Q: What does scalar-relativistic r2SCAN give for the technetium–iodine neutral-atom pair in isolation (interaction energy as a fraction of the bare internuclear repulsion, lowest state identified) (remark: not checked against measurements)?
A: The screening function at an interatomic distance of 0.8 Å is 0.0157, the screening function at an interatomic distance of 0.9 Å is 0.0112 and the screening function at an interatomic distance of 1 Å is 0.00814.

Task: estimate the GGA-PBEsol result for Hf at the coincidence interface of Cu(111) with N-terminated TiN(111) (one solute atom per 0.66 nm², matched at 4:3 surface cells, rotated by 30°, TiN strained by -2.4% and -2.4%) (remark: not checked against measurements; an idealized interface, with no sites tried inside the TiN; the two sides sheared, so it depends on the coverage).
Answer: impurity segregation energy from substitutional solution in bulk copper, energetically most favourable site (negative if bound) -2.75 eV

Q: What does r2SCAN-D4//ωB97X-D3(BJ) give for the gas-phase dissociative electron attachment e⁻ + SiH2(NHtBu)2 → SiH2(NHtBu) + NHtBu⁻ (remark: not checked against measurements)?
A: The 0 K thermochemical threshold energy is 3.31 eV.

Q: What does r2SCAN-D4//ωB97X-D3(BJ) give for the gas-phase ion-pair formation e⁻ + HfCp → Hf⁺ + Cp⁻ + e⁻ (remark: not checked against measurements; an atom's spin-orbit lowering may be too small)?
A: The 0 K thermochemical threshold energy is 9.11 eV.